A-type La2O3, carbon dopant on an oxygen site (C_O), net spin 1 μB at charge +3 and 2 μB at charge +2, in a metastable form at charge +3 by r²SCAN (remark: one charge is never the lowest (negative U); such energies were too low in their lab check) → vertical emission energy if radiative (electron capture at charge +3) 1.87 eV, vertical photoionization energy (electron release from charge +2) 4.02 eV
isolated Pb adatom on F-passivated Si(111) with one F per top-layer Si atom by r²SCAN+rVV10 (remark: this method missed its lab check on barriers; the adatom is metastable, as it's lower once it enters or rearranges the surface; it may sink or react before it hops; an idealized termination) → hopping diffusion barrier in the easiest direction 0.105 eV
hydroxylated α-Al2O3(0001), with 15.3 bridging OH per nm², reaction O-H* + P(NMe2)3 → O-P(NMe2)2* + HNMe2 (first ligand exchange), 1.37 nm² cell by rev-vdW-DF2//r²SCAN+rVV10 (remark: r2SCAN+rVV10 missed its lab check on barriers; a lower path may exist) → activation barrier (from the adsorbed state) 2.07 eV, transition-state energy (relative to the separated reactants) 1.31 eV, reverse barrier (from the adsorbed products) 2.24 eV, overall barrier (largest rise from any state to a later one, desorption included) 2.07 eV
the aqueous cleavage of the Ti-O bond of Ti(OH)3-OTi(OH)3 (a cluster model of TiO2) by H3PO4, 2 further explicit waters, etchant at 1 mol/L, a path on which the metal first binds the new group by LC-ωPBE-D3(BJ)/SMD//B3LYP-D4 (remark: this method missed its lab check; the change with temperature is unreliable; B3LYP-D4 and ωB97M-V disagree, so the saddle may be misplaced; the metal has fewer neighbors than in many solids, so may react far more easily than its film; the metal may hold too few waters; ωB97M-V's barriers on metals are below measured ones; forms with a further bridge, which can be much lower, were left out) → log10 of the Eyring rate per bond in s⁻¹ (80 °C, 1 mol/L of etchant) 5.5, log10 of the Eyring rate per bond in s⁻¹ (160 °C, 1 mol/L of etchant) 7.0
third transition state in the aqueous cleavage of the Si-Si bond of SiH(SiH3)(OH)-SiH3 (a cluster model of silicon) by OH⁻ with N(CH3)4⁺, 3 further explicit waters, etchant at 1 mol/L, its parts already together, associative path; at this point: H transfer by B3LYP-D4/C-PCM → Si-Si distance (bond to the leaving group) 4.131 Å, magnitude of the imaginary frequency 1046 cm-1
gaseous GaMeF2, name: difluoro(methyl)gallium by binary-encounter-Bethe (BEB) theory on G0W0 levels//ωB97X-D3(BJ) (remark: not checked against measurements) → electron-impact ionization rate coefficient (Maxwellian electrons, kT = 2 eV) 4.5e-17 m³/s, electron-impact ionization rate coefficient (Maxwellian electrons, kT = 3 eV) 6.1e-16 m³/s, electron-impact ionization rate coefficient (Maxwellian electrons, kT = 5 eV) 5.9e-15 m³/s, electron-impact ionization rate coefficient (Maxwellian electrons, kT = 10 eV) 4e-14 m³/s
clean Ni(111), ordered monolayer of the thiol C6HF5S (R-SH → RS* + ½ H2, R = pentafluorophenyl), 3.85 molecules per nm², 2 per cell by optB88-vdW on rev-vdW-DF2 geometries (remark: not checked against measurements) → reaction energy per molecule (from the uncoated surface and the gas, negative if favourable) -1.98 eV
adsorbed atomic F on Al-terminated NiAl(100) by RPBE//rev-vdW-DF2 (remark: the same calculation in rev-vdW-DF2 missed its lab check) → adsorption energy (negative if bound) -5.60 eV, formation energy (against HF(g) and H2(g)) -1.92 eV
amorphous form of In2O3, In atom (bonded to 6 O; 3.85 Å from the defect) at an O vacancy with one H 2.1 Å away (charge -1; as H on metal; the missing O was bonded to 3 In; the metals nearest to the vacant site are In at 1.6 Å, In at 1.8 Å, In at 2.1 Å, In at 3.6 Å and In at 3.8 Å) by LAK on r²SCAN geometries (remark: such values missed their lab check, which had only other elements; a learned potential made the glass; it may ionize in a larger cell; metals trap two of the electrons, and in HSE06 such forms are almost never as stable as charge +1) → quadrupole coupling C_Q of ¹¹⁵In -137 MHz
inward hopping of Si at the Ir (111) facet, 1.7 Si atoms/nm², from its most stable site on the surface to that 2.15 to 4.3 Å deep by RPBE + harmonic transition-state theory on rescaled rev-vdW-DF2 geometries and vibrations (remark: not checked against measurements; the saddle leads to a state with a displaced host atom) → log10 of the rate constant in s⁻¹ (200 °C) -34.1, log10 of the rate constant in s⁻¹ (300 °C) -26.0, log10 of the rate constant in s⁻¹ (400 °C) -20.3
periclase (MgO), vacancy-scandium pair (V_Mg–Sc_Mg), charge +2, spin 3/2, about C2v symmetry, nucleus: Sc with 6 O at 2.05 to 2.17 Å, part of the defect, 3.57 Å from the atom with the most spin by r²SCAN on HSE06 geometries (remark: not checked against measurements) → quadrupole coupling eQVzz/h of ⁴⁵Sc 6.62 MHz
P-4m2 phase of GaAlAs2 in which tellurium substitutes for 6.25% of the arsenic atoms (1.4×10²¹ dopants per cm³), ordered alloy, periodic array of neutral dopants, at the undoped r2SCAN lattice, no spin-orbit coupling by TASK on r²SCAN geometries (remark: the same calculation in HSE06 missed its lab check; the sampled k-points may miss some valleys) → optical effective mass (undoped host with as many electrons in jellium) 0.377 m_e, unscreened plasma energy (undoped host with as many electrons in jellium) 2.24 eV
Ti2CN (I4_1/amd), iridium dopant on a titanium site (Ir_Ti), an ordered alloy by PBEsol on r²SCAN geometries (remark: not checked against measurements) → solution energy (against bulk Ir and bulk Ti) 5.16 eV
F-43m AlSb host with magnesium incorporated at 1.56% of the aluminum lattice positions (2.7×10²⁰ cm⁻³), periodic array of neutral dopants, at the undoped r2SCAN+rVV10 lattice, no spin-orbit coupling by TASK on r²SCAN geometries (remark: not checked against measurements) → dopant scattering potential for holes (rms matrix element times cell volume, between states 0.44 Å⁻¹ apart and 0.16 eV from the band edge) 45 eV Å³
monoclinic HfO2 (P21/c), Nb on Hf's site next to Sr on Hf's site, in its lowest form at each charge by HSE (remark: the pair may not be bound; not checked against measurements) → relaxation volume (charge -3, Fermi level at the valence band top) 16.7 Å³, relaxation volume (charge -3, Fermi level at the conduction band bottom) 16.5 Å³
cubic ZnS, vacancy-vacancy pair (V_S–V_S), charge -2, atom: S with 4 Zn at 2.30 to 2.86 Å, 3.6 Å from the defect by r²SCAN ΔSCF (remark: such values missed their lab check, which had only other elements) → core-level S 2p binding-energy shift (relative to the perfect crystal) -1.09 eV, initial-state part of the S 2p shift (relative to the perfect crystal) -1.00 eV, final-state (screening) part of the S 2p shift (relative to the perfect crystal) -0.09 eV
a parallel bilayer of H-WTe2 on GaS sliding from AbbA BcB to AbbA CaC stacking, sites lettered from the bottom, anions in capitals, strained to a common lattice by r²SCAN+rVV10 (remark: not checked against measurements) → sliding barrier (out of AbbA CaC stacking) 20.24 meV per unit cell, sliding barrier per area (out of AbbA CaC stacking) 1.845 meV/Å², sliding barrier (out of AbbA BcB stacking) 8.75 meV per unit cell
Ru(0001), with a full layer of H in fcc hollows, N atom (in C16H40N4Ta, which has no bond to the surface; bonded to 2 C and Ta; one of 2 alike) of reacted Ta(NtBu)(NEt2)3 (turned into C16H40N4Ta (with H from the slab, with no bond to the surface)), coverage 0.63 per nm² by r²SCAN on r²SCAN+rVV10 geometries (remark: other products may be lower) → Bader charge of N (ground state) -1.27 e, range of the initial-state N 1s shifts over the like atoms (highest less lowest) 0.23 eV
cubic diamond (C), hydrogen-silicon pair (H_i–Si_C), net spin 1 μB at charge 0 and 0 μB at charge -1, in a metastable form at charge 0 by DD-r²SCAN (remark: the pair isn't bound at some charges; such values missed their lab check) → relaxation energy (charge 0, from the geometry of charge -1) 0.41 eV, Huang Rhys factor (charge 0, from the geometry of charge -1) 5.1, effective phonon energy (charge 0, along the 0/-1 configuration coordinate) 80 meV, relaxation energy (charge -1, from the geometry of charge 0) 0.40 eV, Huang Rhys factor (charge -1, from the geometry of charge 0) 4.5, effective phonon energy (charge -1, along the 0/-1 configuration coordinate) 88 meV
amorphous Ga-Zn oxide (Ga:Zn = 2:1), O atom (bonded to 1 Ga and 2 Zn at 1.82 to 1.93 Å), defect-free, quenched sample 7 by r²SCAN (remark: such values missed their lab check; a learned potential made the glass) → quadrupole coupling C_Q of ¹⁷O 3.14 MHz, field-gradient asymmetry η 0.39
monoclinic ZrO2, yttrium-fluorine pair (Y_Zr–F_O), charge -1, spin 1/2, on the O site with 3 Zr at a mean 2.09 Å, about C1 symmetry, nucleus: Y with 6 O at 2.16 to 2.34 Å and 1 F at 2.24 Å, part of the defect, 4.24 Å from the atom with the most spin by DD-PBE0 on HSE06 geometries (remark: hardly checked against measurements for such a metal; the isotropic part lacks core polarization) → isotropic ⁸⁹Y hyperfine coupling a 0.05 MHz, axial ⁸⁹Y hyperfine coupling b (A∥ = a + 2b) 0.02 MHz
InGaZnO4 (P2/m), W on Ga's site, Ga and Zn ordered in rows, charge +1, spin 1, about Cs symmetry, nucleus: O with 1 W at 2.03 Å and 3 In at 2.21 to 2.26 Å, 2.03 Å from the atom with the most spin by r²SCAN on HSE06 geometries (remark: in a test radical the isotropic part was over 25% off the all-electron value) → isotropic ¹⁷O hyperfine coupling a -6.03 MHz, axial ¹⁷O hyperfine coupling b (A∥ = a + 2b) 2.58 MHz
amorphous Si4O5N2 network, reaction Si-N + HCl → Si-Cl + H-N of one molecule with one Si-N bond, at the bond with the lowest transition state found by rev-vdW-DF2 on r²SCAN+rVV10 geometries (remark: barely checked against measurements; a learned potential made the glass; probably about 0.2 eV too low, to judge by coupled cluster on molecules; the attacked bond doesn't fully break) → activation barrier (from the molecule's lowest state beside the bond) 0.07 eV
AlCl3 adsorbed on Al-terminated γ-TiAl(110) precovered with 17.5 Al per nm², 1.37 nm² cell by rev-vdW-DF2 → shortest bond from adsorbate Al to surface Al 2.54 Å, shortest bond from adsorbate Cl to surface Al 2.36 Å, longest Al-Cl bond length within the adsorbate 2.32 Å